Computed values

With RPBE//rev-vdW-DF2, we obtain for bond scission in cyclo[C(C(C)(CH3))CHCHC(CH3)CHCH]* that forms cyclo[C(C(C)(CH3))CHCHC(CH2)CHCH]* and an adatom of H on Ru(0001) an activation energy from the adsorbed reactant of 0.69 eV. With optB88-vdW//rev-vdW-DF2, we obtain for the reaction Mo(CH2CHCH2)Cp(CO)2* → Mo(cyclo[CCHCHCHCH])(CH2CHCH2)(CO)2* + H* on Mo(321) (remark: the same calculation in rev-vdW-DF2 missed its lab check; a lower path, on which other bonds change too, may exist; the barrier may be far too high, as the path may not begin at the reactant's lowest pose) an activation energy from the adsorbed reactant of 1.87 eV and an apparent activation barrier, referenced to the gas-phase reactant of -3.31 eV. Calculations on the reaction Rh(CH2CHCHCH2)(Cp)* → Rh(CH2CHCCH2)(Cp)* + H* on Rh(111) with r²SCAN+rVV10//rev-vdW-DF2 (remark: the same calculation in rev-vdW-DF2 missed its lab check; the slab's lower magnetic state isn't used) yield an activation energy from the adsorbed reactant of 0.60 eV and an apparent activation barrier, referenced to the gas-phase reactant of -2.69 eV. With optB88-vdW//rev-vdW-DF2, we obtain for the reaction IrO(cod)* → Ir(cod)* + O* on Ir(111) (cod: 1,5-cyclooctadiene) (remark: the same calculation in rev-vdW-DF2 missed its lab check) an activation energy from the adsorbed reactant of 0.07 eV.